First-principles data

Compound & System & Functional & Remark & Shortest O–La bond length [Å] & Largest bond length d(O–La) [Å] & r(O_surf–Si_ads) [Å] \\
\hline
hydroxylated hexagonal La2O3(0001) (10.0 OH/nm²) & surface O atom (bonded to 2 La, and to Si of the adsorbate; 0.1 Å above the adsorbate-free surface's top heavy atom) beside reacted SiCl4 (split into Cl3Si (on O) and Cl (on La)), 0.83 nm⁻² coverage & r2SCAN+rVV10 & one of several forms of this termination; the surface is metastable, as it has a lower form; other products may be lower & 2.53 & 2.54 & 1.57 \\